DFT results

According to r2SCAN, orthorhombic YPu₃N₄ (yttrium plutonium nitride) [Cmmm, #65] has a DOS(EF) (with SOC) of 0.56 per eV per atom.
According to r2SCAN, orthorhombic Y-Co-Pt compound Y₄CoPt₃ [Pmm2, #25] has a DOS(EF) (with SOC) of 0.70 per eV per atom and a SOC-corrected cohesive energy of 5.53 eV per atom.
At the r2SCAN level, trigonal Hf-Mn-Al compound HfMn₈Al₃ [P3m1, #156] shows a DOS(EF) (with SOC) of 0.69 per eV per atom and a SOC-corrected cohesive energy of 3.66 eV per atom.
At the r2SCAN level, Zr8FeIr3 [C222] shows a DOS(EF) (with SOC) of 0.80 per eV per atom and a SOC-corrected cohesive energy of 6.25 eV per atom.
According to r2SCAN, hexagonal Y-Au-In compound YAuIn [P6̄2m, #189] has a DOS(EF) (with SOC) of 0.32 per eV per atom.
At the r2SCAN level, monoclinic Ba-Pd-In-Bi compound Ba₂Pd₆InBi [C2/m, #12] shows a DOS(EF) (with SOC) of 0.49 per eV per atom.
According to r2SCAN, orthorhombic Hf-Ti-Mn compound HfTiMn [Imma, #74] has a DOS(EF) (with SOC) of 1.00 per eV per atom and a SOC-corrected cohesive energy of 4.71 eV per atom.
According to r2SCAN, V2Rh3Pt3 [P-6m2] has a DOS(EF) (with SOC) of 0.82 per eV per atom and a SOC-corrected cohesive energy of 5.52 eV per atom.